DFT results

Formula & Space group & System & Functional & Remark & Result \\
\hline
GaAl2P2As & I-4m2 & +3% [110] uniaxial strain & PBEsol & - & strain energy Es 4.978 meV atom⁻¹; uniaxial tensile stress (negative in compression) 2.636 GPa \\
AuAg2 & C2/m & -1.5% biaxial strain in the (001) plane & HSE06 & - & mean atomic volume 17 Å³ per atom \\
RbNaS & P4/nmm & -0.5% [001] uniaxial strain & PBEsol & without LO-TO splitting & maximum zone-center phonon frequency (no LO-TO splitting) 222 cm⁻¹ \\
CuSb & Fm-3m & - & r2SCAN & - & density of states within about 0.2 eV of the Fermi energy 0.449 states/eV per atom; Fermi-surface average of vF 12.45 10⁵ m/s; free-carrier plasma energy averaged over all directions 9.848 eV; (ρλ)_avg over directions 6.526 10⁻¹⁶ Ω m² \\
Rh2CuAl & Fm-3m & - & HSE06 & - & density of states within about 0.2 eV of the Fermi energy 0.470 states/eV per atom; Fermi-surface average of vF 7.175 10⁵ m/s \\
ordered AlP0.25As0.75 & Pmm2 & -1.5% [001] uniaxial strain & PBEsol & - & min. optical phonon freq. at Γ (imag. as negative) 85.32 cm⁻¹; Tr(κL)/3 at 300 K 42.92 W m⁻¹ K⁻¹; lattice thermal conductivity (κxx + κyy + κzz)/3 at 300 K with one isotope per element 42.92 W m⁻¹ K⁻¹ \\
CaSnSe2 & R-3m & - & WC & doubtful: it includes the strain energy of another functional's geometry & formation energy from the elements -1.2 eV per atom \\
hcp platinum & P63/mmc & - & PBEsol & - & Fermi-surface average of vF 3.579 10⁵ m/s \\